PBE run on tetragonal Li1 O2 Ti1(001) surface in I41/amd finished: workfunction = 2.44 eV